Simulation summary

Formula; Space group; System; Functional; Remark; Theoretical band gap [eV]; experiment
hexagonal CoIn8; No. 189; -1.5% equibiaxial strain in (0001); PBEsol+DMFT; -; 0.0; -
triclinic As4SeO7; No. 2; -; r2SCAN-L; -; 2.2; -
tetragonal SiPd2; No. 139; shear strain of +3.38% between the [100] and [001] directions; LDA; -; 0.0; unstrained SiPd2 (P-62m): band gap = 0 eV (a metal, no gap)
B3 ZnO; -; shear strain of +1.12% between the [110] and [001] directions; GGA-PBEsol; -; 0.6; unstrained ZnO (zinc blende, F-43m): band gap = 3.27 eV
cubic Hf4Se; No. 221; -; N12-SX; -; 0.0; -
Mn2Ga2AlIn; Cm; -; HSE; -; 0.0; -
orthorhombic Sr4AuIn3; No. 25; -; GGA-PBEsol; doubtful: it relaxed to a cell whose proportions differ from the given one's by over 8%; 0.0; -
C6Cl2N2S4; P21/c; -; HSE06+D3; -; 1.5; -
tetragonal Fe4Co3; No. 139; -; r²SCAN; -; 0.0; -
monoclinic C10H10Cl4N2Pt; No. 12; -; DD-r2SCANH; -; 3.2; -
tetragonal FeV2Si2; No. 127; -; LDA; -; 0.0; -
trigonal BeCd5Te6; No. 156; -; TPSS; -; 1.1; -
tetragonal TiMo2SiN2; No. 99; lattice fixed to that of CrMo2SiN2; HSE; -; 0.0; -
CuNi2AuIn2; Cmmm; on the lattice of PdNi2AuIn2; TPSS; -; 0.0; -
triclinic C16H4F6P2S2; No. 2; -; r²SCAN; -; 1.8; -
cotunnite HfO2; Pnma; -; GGA-PBEsol; -; 3.2; HfO2 (phase not stated): band gap = 5.6 eV